Simulation summary

GGA-PBEsol run on BPS2O2 in C2, no. 5 finished: mass density = 2.558 g/cm3, average nearest-neighbor distance = 1.646 angstrom, cell parameter a = 6.915 angstrom, unit-cell parameter b = 7.612 angstrom, unit cell dimension c = 4.409 angstrom, β (conventional cell) = 129.5 °
PET-OMat-S (machine-learned potential) run on Bi3SbTe6 in R3m, no. 160, Ge_Bi center (site 2 of 3), 1 of 12 replaced (remark: doubtful: it includes the strain energy of another functional's geometry) finished: energy of substitution = 0.52 eV
GGA-PBEsol run on BaMoS3 in P6_3/mmc, no. 194, (10-10) surface plane, 17.3 Å thick layer finished: net spin moment = 0.25 μ_B/atom
PBE+D3(BJ) run on Mg4H2O5 in P-3m1, no. 164 finished: electron effective mass = 0.39 m_e
rev-vdW-DF2 run on MnNbBr6 in P-31m, no. 162 finished: formation enthalpy = -1.07 eV/atom
BLYP run on Li2TaNbO6 in R3, no. 146 finished: calculated largest gap near E_F = 3.442 eV, calculated energy of the lowest unoccupied state relative to the highest occupied state = 3.442 eV
GGA-PBEsol run on ZnSnSb2 in I-42d finished: volume per atom = 31.1 A^3/atom
HSE06@PBE run on Al2O3 in R-3 finished: calculated energy band gap = 7.74 eV; vs experiment: Al2O3 (phase not stated): band gap 9.0 eV (approximate)
GGA-PBE run on ordered Sc0.25Al0.75N in Pmm2, no. 25, V_Sc^× center, calculated in a cell of 32 atoms finished: mean outward relaxation of the nearest neighbours around the defect = 0.152 angstrom, largest displacement of a host atom = 0.198 angstrom
GGA-PBEsol run on AlGaB4N6 in Pm, no. 6, Si_B center (site 1 of 4), 1 of 8 replaced finished: calculated largest gap near E_F = 1.272 eV, calculated energy of the lowest unoccupied state relative to the highest occupied state = 0.000 eV
GGA-PBEsol run on Cd2HgSTe2 in Imm2, (010) surface, 8.9 Å film finished: E_vac − E_VBM = 5.26 eV
r2SCAN meta-GGA run on ordered Ge0.625Si0.375 in P3m1, no. 156, Sb_Ge center (site 4 of 10), 3.33% Sb doping finished: cell parameter a = 3.953 angstrom, unit cell dimension c = 25.91 angstrom, average of the 4 shortest interatomic distances from the doping site = 2.608 angstrom, per-atom volume change ΔV/V_0 = 1.076 %